hybrid DFT (HSE06) gives Ti6CuNi in P4/mmm (remark: doubtful: it includes the strain energy of another functional's geometry) a ΔE_mix vs. P4/mmm Ti3Cu and P4/mmm Ti3Ni of 15.68 meV per atom.